{"formula": "Ni7Ge", "sg": "P-6m2", "case": "+2.4% isotropic strain within the (0001) plane", "xc": "DFT-PBEsol", "volume [Å³ per atom]": 11.0}
{"formula": "Ta3NbMo2", "sg": "I4/mmm", "xc": "DFT-PBEsol", "volume [Å³ per atom]": 16.7}